Simulation summary

Formula	Space group	experimental value	Method	Result
KScCrCl6	C2/c	-	r2SCAN+U+rVV10	electron density-of-states effective mass 14 m0; conduction band effective density of states Nc at 300 K 1.3e+21 cm^-3; gap to the next-higher conduction band in the same spin channel 0.00 eV; energy separation to the opposite-spin conduction band minimum 0.50 eV; hole effective mass mh* 48 m0; DOS effective mass m*_DOS (holes) 11 m0
RbNaPtCl6	P312	-	r2SCAN+rVV10	electron density-of-states effective mass 12 m0; conduction band effective density of states Nc at 300 K 1e+21 cm^-3; energy difference between the first and second conduction bands 0.03 eV; hole effective mass mh* 6.2 m0; DOS effective mass m*_DOS (holes) 13 m0; NV (300 K) 1.2e+21 cm^-3
Tl3Mg2VF9	P-3m1	-	r2SCAN+U	electron density-of-states effective mass 0.67 m0; conduction band effective density of states Nc at 300 K 1.4e+19 cm^-3; gap to the next-higher conduction band in the same spin channel 1.14 eV; energy separation to the opposite-spin conduction band minimum 0.08 eV; DOS effective mass m*_DOS (holes) 32 m0; NV (300 K) 4.6e+21 cm^-3
Ba6Sc2Ti4O17	P63/mmc	-	r2SCAN	electron density-of-states effective mass 2.5 m0; conduction band effective density of states Nc at 300 K 1e+20 cm^-3; energy difference between the first and second conduction bands 0.00 eV; hole effective mass mh* 2.9 m0; DOS effective mass m*_DOS (holes) 3.0 m0; NV (300 K) 1.3e+20 cm^-3
6H-ZnS	-	ZnS (phase not stated): hole mass = 0.57 m_e (average weighted mass)	r2SCAN	electron density-of-states effective mass 0.20 m0; conduction band effective density of states Nc at 300 K 2.3e+18 cm^-3; energy difference between the first and second conduction bands 0.76 eV; hole effective mass mh* 1.1 m0; DOS effective mass m*_DOS (holes) 1.8 m0; NV (300 K) 6.2e+19 cm^-3
C2H8N10O2	P21/c	-	r2SCAN+rVV10	electron density-of-states effective mass 8.3 m0; conduction band effective density of states Nc at 300 K 6e+20 cm^-3; energy difference between the first and second conduction bands 0.00 eV; hole effective mass mh* 6.5 m0; DOS effective mass m*_DOS (holes) 8.1 m0; NV (300 K) 5.8e+20 cm^-3
Sr2CoN2	C2/m	-	r2SCAN	electron density-of-states effective mass 1.6 m0; conduction band effective density of states Nc at 300 K 4.9e+19 cm^-3; gap to the next-higher conduction band in the same spin channel 0.23 eV; hole effective mass mh* 4.5 m0; DOS effective mass m*_DOS (holes) 6.4 m0; NV (300 K) 4.1e+20 cm^-3
Lu3AuO6	P-1	-	r2SCAN	electron density-of-states effective mass 2.3 m0; conduction band effective density of states Nc at 300 K 9e+19 cm^-3; energy difference between the first and second conduction bands 3.24 eV; hole effective mass mh* 2.0 m0; DOS effective mass m*_DOS (holes) 5.9 m0; NV (300 K) 3.6e+20 cm^-3
Tl2Hf(BO3)2	R-3m	-	r2SCAN+rVV10	electron density-of-states effective mass 5.5 m0; conduction band effective density of states Nc at 300 K 3.2e+20 cm^-3; energy difference between the first and second conduction bands 0.49 eV; hole effective mass mh* 2.2 m0; DOS effective mass m*_DOS (holes) 4.2 m0; NV (300 K) 2.2e+20 cm^-3
Rb2Tb2PuS6	C2/m	-	r2SCAN+rVV10	electron density-of-states effective mass 16 m0; conduction band effective density of states Nc at 300 K 1.6e+21 cm^-3; gap to the next-higher conduction band in the same spin channel 0.18 eV; hole effective mass mh* 2.1 m0; DOS effective mass m*_DOS (holes) 2.4 m0; NV (300 K) 9.3e+19 cm^-3
LiTl2RhBr6	P-3m1	-	r2SCAN+rVV10	electron density-of-states effective mass 2.7 m0; conduction band effective density of states Nc at 300 K 1.1e+20 cm^-3; energy difference between the first and second conduction bands 0.50 eV; hole effective mass mh* 2.1 m0; DOS effective mass m*_DOS (holes) 5.7 m0; NV (300 K) 3.5e+20 cm^-3
MgAuF6	R-3	-	r2SCAN	electron density-of-states effective mass 11 m0; conduction band effective density of states Nc at 300 K 9.6e+20 cm^-3; gap to the next-higher conduction band in the same spin channel 0.33 eV; energy separation to the opposite-spin conduction band minimum 0.07 eV; hole effective mass mh* 11 m0; DOS effective mass m*_DOS (holes) 6.9 m0